Calculated properties

We ran HSE06 on RuIr3 (I4/mmm) and found that its volume is 13.8 Å³/atom.
We ran HSE06 on Li2GeTe3 (Imm2) and found that its computed smallest direct gap is 0.721 eV.